{"formula": "CdHgSSe", "sg": "P3m1", "case": "-1% biaxial strain in the (0001) plane", "xc": "LDA", "length of lattice vector a [Å]": 4.140, "c [Å]": 6.915, "theoretical density [g/cc]": 6.862, "mean NN distance [Å]": 2.530, "minimum first-shell distance around Se [Å]": 2.600, "d_max from Se to its first coordination shell [Å]": 2.610}
{"formula": "MnFe₂Co₂Ni₇", "sg": "Pmmm", "case": "-2% biaxial strain in the (001) plane", "xc": "PET-OMat-S (machine-learned potential)", "atomic volume [Å^3/atom]": 10.9}